compound	symmetry	case	functional	remark	highest phonon wavenumber at q = 0 (without LO–TO splitting) [cm⁻¹]
Fe-Al compound FeAl	Imma	at 2 GPa	HSE06	doubtful: it relaxed to a cell whose proportions differ from the given one's by over 8%; without LO-TO splitting	378